Simulation summary

Task: estimate the PBEsol on rescaled r²SCAN geometries result for a free-standing 0.83 nm thick (101) film of Al3Zr (I4/mmm) (D023 structure, 17 atomic layers, both faces Al-terminated and cut 0.49 Å above the next Al layer) (remark: not checked against measurements).
Answer: per-atom excess energy E_exc vs. bulk (0 K, extra atoms vs. Al metal) 0.505 eV per atom and 0 K surface excess energy per nominal area with a metallic Al reservoir for off-stoichiometric atoms 1.95 J/m2

Q: What does ωB97M-V//ωB97X-D3(BJ) give for the gas-phase dissociation Co(CO)2(NO)(thf) → Co(CO)2(NO) + THF (thf: tetrahydrofuran) (remark: not checked against measurements; spin-contaminated)?
A: The bond dissociation energy at 0 K is 0.75 eV.